Computed values

Task: estimate the r2SCAN+U and HSE06 result for cubic manganese hexafluorotitanate (MnTiF6) in Fm-3m (remark: has imaginary modes).
Answer: ε_inf 2.23, refractive index 1.49, refractive index anisotropy (Δn) 0.000, normal-incidence reflectance below the band gap 0.039, electronic polarizability 8.74 Å³ per formula unit and highest polar LO phonon frequency 713 cm-1

Q: What does r2SCAN+U and HSE06 give for cubic Ba2NiIrO6 in Fm-3m?
A: The ε_inf is 5.85, the ionic dielectric constant ε_ion is 12.7, the refractive index is 2.42, the refractive index anisotropy (Δn) is 0.000, the normal-incidence reflectance below the band gap is 0.172 and the electronic polarizability is 19.3 Å³ per formula unit.

Q: What does HSE give for triclinic La4FeGa3O12 in P-1?
A: The ε_inf is 4.57, the refractive index is 2.14, the refractive index anisotropy (Δn) is 0.049, the normal-incidence reflectance below the band gap is 0.131 and the electronic polarizability is 30.9 Å³ per formula unit.

Task: estimate the r2SCAN and r2SCAN+rVV10 result for trigonal SrCa2P2 in P-3m1.
Answer: ε_inf 6.05, ionic dielectric constant ε_ion 6.85, refractive index 2.46, refractive index anisotropy (Δn) 0.068, normal-incidence reflectance below the band gap 0.178 and electronic polarizability 21.2 Å³ per formula unit

Task: estimate the HSE result for orthorhombic TlFeBr4 in Pnna.
Answer: ε_inf 4.04, refractive index 2.01, refractive index anisotropy (Δn) 0.128, normal-incidence reflectance below the band gap 0.113 and electronic polarizability 23.6 Å³ per formula unit

Task: estimate the r²SCAN result for tetragonal SrCu2O4 in I4_1/a.
Answer: ε_inf 7.87, ionic dielectric constant ε_ion 3.42, refractive index 2.81, refractive index anisotropy (Δn) 0.785, normal-incidence reflectance below the band gap 0.225 and electronic polarizability 13.9 Å³ per formula unit

Q: What does HSE give for tetragonal La2Be2GeO7 in P-42_1m?
A: The ε_inf is 3.49, the refractive index is 1.87, the refractive index anisotropy (Δn) is 0.045, the normal-incidence reflectance below the band gap is 0.092 and the electronic polarizability is 15.9 Å³ per formula unit.

Q: What does r2SCAN+U and HSE06 give for rhombohedral Ni2Fe3P6TeO24 in R3?
A: The ε_inf is 3.44, the ionic dielectric constant ε_ion is 6.10, the refractive index is 1.85, the refractive index anisotropy (Δn) is 0.023, the normal-incidence reflectance below the band gap is 0.090 and the electronic polarizability is 46.7 Å³ per formula unit.

Q: What does r2SCAN and r2SCAN+rVV10 give for Dy(H2PO2)3 in C2/m (remark: has imaginary modes)?
A: The ε_inf is 2.58, the refractive index is 1.61, the refractive index anisotropy (Δn) is 0.051, the normal-incidence reflectance below the band gap is 0.054, the electronic polarizability is 16.3 Å³ per formula unit and the highest polar LO phonon frequency is 2476 cm-1.

Task: estimate the r²SCAN result for orthorhombic RuAl2 in Fddd.
Answer: ε_inf 19.5, ionic dielectric constant ε_ion 23.8, refractive index 4.42, refractive index anisotropy (Δn) 0.424, normal-incidence reflectance below the band gap 0.398 and electronic polarizability 8.47 Å³ per formula unit

Q: What does r²SCAN give for chalcopyrite-type CuPN2?
A: The ε_inf is 6.07, the ionic dielectric constant ε_ion is 4.23, the refractive index is 2.46, the refractive index anisotropy (Δn) is 0.029, the normal-incidence reflectance below the band gap is 0.179 and the electronic polarizability is 5.74 Å³ per formula unit.

Task: estimate the r2SCAN+rVV10 and HSE06 result for monoclinic C4H8Cl2CoO2 in C2/c.
Answer: ε_inf 2.66, ionic dielectric constant ε_ion 1.37, refractive index 1.63, refractive index anisotropy (Δn) 0.061, normal-incidence reflectance below the band gap 0.057 and electronic polarizability 14.8 Å³ per formula unit

Task: estimate the r²SCAN result for orthorhombic BiGa2OF7 in Imm2.
Answer: ε_inf 2.60, ionic dielectric constant ε_ion 5.56, refractive index 1.61, refractive index anisotropy (Δn) 0.045, normal-incidence reflectance below the band gap 0.055 and electronic polarizability 12.9 Å³ per formula unit

Q: What does r²SCAN give for monoclinic silica (SiO2) in Cc?
A: The ε_inf is 2.14, the ionic dielectric constant ε_ion is 1.66, the refractive index is 1.46, the refractive index anisotropy (Δn) is 0.003, the normal-incidence reflectance below the band gap is 0.035 and the electronic polarizability is 2.97 Å³ per formula unit.
As measured, it has a refractive index of 1.47 (tridymite, at 589 nm, average over directions) and a size of the birefringence of 0.004 (tridymite (monoclinic), at 589 nm). As measured, SiO2 (amorphous) has an electronic permittivity of 2.13.

Task: estimate the r2SCAN and HSE06 result for Ba2ZnIrO6 in Fm-3m.
Answer: ε_inf 5.60, ionic dielectric constant ε_ion 20.1, refractive index 2.37, refractive index anisotropy (Δn) 0.000, normal-incidence reflectance below the band gap 0.165 and electronic polarizability 19.2 Å³ per formula unit

Q: What does r²SCAN give for Mg2ScPN4 in Pmn21?
A: The ε_inf is 4.69, the ionic dielectric constant ε_ion is 5.61, the refractive index is 2.17, the refractive index anisotropy (Δn) is 0.101, the normal-incidence reflectance below the band gap is 0.136 and the electronic polarizability is 12.3 Å³ per formula unit.